DFT results

## monoclinic HfO2, F–N complex (F_O–N_i)
r2SCAN meta-GGA results
remark: F_O–N_i(-2) can rearrange into a lower defect; F_O–N_i can rearrange into a lower defect; N_i(-3) can rearrange into a lower defect; the host may rearrange around N_i(-3); N_i can rearrange into a lower defect
E_bind (F_O• + N_i′′′ ⇌ (F_O–N_i)′′, positive = bound): 1.44 eV